Q: What does PBE give for the (010) surface of SiGe in Imm2 (17.8 Å film, hydrogen-capped)?
A: The EA is 3.61 eV.